Simulation summary

crystal & system & functional & remark & lower limit of the log10 uptake rate ratio (H-terminated Si/SiO$_{2}$) at 150 °C & lower limit of the log10 uptake rate ratio (H-terminated Si/SiO$_{2}$) at 250 °C & lower limit of the log10 uptake rate ratio (H-terminated Si/SiO$_{2}$) at 350 °C & upper limit of log10 selectivity (ratio of uptake rates) for H-terminated Si over SiO$_{2}$ at 150 °C & upper limit of log10 selectivity (ratio of uptake rates) for H-terminated Si over SiO$_{2}$ at 250 °C & upper limit of log10 selectivity (ratio of uptake rates) for H-terminated Si over SiO$_{2}$ at 350 °C \\
\hline
(2×1)-reconstructed Si(100) with each dimer atom capped by a single H compared with amorphous SiO$_{2}$ bearing 4.1 OH/nm² & initial uptake of HfCl4 with no inhibitor, under 10 Pa of precursor & transition-state theory on HSE06-D3(BJ)//r²SCAN+rVV10 (no better than guessing on published processes) & r2SCAN+rVV10 missed its lab check on sticking probabilities; first steps on ideal surfaces, not a film's selectivity; one patch of a glass that a learned potential made; the limits are for a further step that takes 1 s or no time; the slab has a lower form; this approach missed its lab check on selectivity & -16.5 & -14.2 & -12.5 & -10.7 & -9.5 & -8.6 \\